At the r²SCAN level, CsPbBrCl2 [P4/mmm, no. 123] (remark: doubtful: the cell and its end members may not have kept one structure) shows an E_mix (ref. CsPbBr3 and CsPbCl3, both Pm-3m) of 1.946 meV per atom.